We ran r2SCAN on C_O (site 4 of 5) in triclinic CaGe2O5 (5% C doping) and found that its theoretical largest spacing between adjacent energy levels near the Fermi level is 2.471 eV and its theoretical gap between the highest occupied and lowest unoccupied levels is 2.471 eV.
When a neutral As vacancy (site 1 of 4) in Ga3BAs4 (P1) (32-atom cell) is calculated with r2SCAN, the theoretical largest spacing between adjacent energy levels near the Fermi level is 0.547 eV and the theoretical gap between the highest occupied and lowest unoccupied levels is 0.000 eV.
We ran PBEsol+D3(BJ) on rhombohedral In4Al3P6As (R3m) and found that its theoretical largest spacing between adjacent energy levels near the Fermi level is 1.092 eV and its theoretical gap between the highest occupied and lowest unoccupied levels is 1.092 eV.
When α-Mg2C3 is calculated with revTPSS, the theoretical largest spacing between adjacent energy levels near the Fermi level is 1.644 eV and the theoretical gap between the highest occupied and lowest unoccupied levels is 1.644 eV.
When Lu_Sc (site 1 of 2) in bixbyite Sc2O3 (1 out of 16) is calculated with HSE06, the theoretical largest spacing between adjacent energy levels near the Fermi level is 5.656 eV and the theoretical gap between the highest occupied and lowest unoccupied levels is 5.656 eV. Experimentally, undoped Sc2O3 (cubic, Ia-3) has a band gap of 6.0 eV.
When Ti3GeO8 (P2) is calculated with DD-RSH-CAM, the theoretical largest spacing between adjacent energy levels near the Fermi level is 4.688 eV and the theoretical gap between the highest occupied and lowest unoccupied levels is 4.688 eV.
When Br_Se (site 2 of 2) in rhombohedral Zn4SSeTe2 (R3m) (1 out of 6) is calculated with HSE06 (remark: doubtful), the theoretical largest spacing between adjacent energy levels near the Fermi level is 0.978 eV.
We ran RS-DDH on a neutral Cr vacancy (site 1 of 2) in ScAgCr2O8 (I-4m2) (36-atom cell) and found that its theoretical largest spacing between adjacent energy levels near the Fermi level is 1.748 eV, its theoretical gap between the highest occupied and lowest unoccupied levels is 1.748 eV, its total magnetization of the cell is 4 μ_B and its largest atomic spin magnetic moment is 0.647 μ_B.